Compound; Case; Method; Remark; ¹⁷O quadrupolar coupling constant C_Q [MHz]; EFG asymmetry parameter η
a-InGaZnO₄ cooled at a rate of 3 × 10¹² K/s; "O atom (bonded to 2 Ga and 1 Zn; 2.75 Å from the defect) at an O vacancy holding two H (charge 0; as two H on metals; the missing O was bonded to 1 In, 1 Ga and 2 Zn; nearest metals Ga at 1.9 Å, Zn at 2.2 Å, In at 2.4 Å, Zn at 2.5 Å and Ga at 3.5 Å)"; r2SCAN; "such values missed their lab check; a learned potential made the glass"; 4.59; 0.69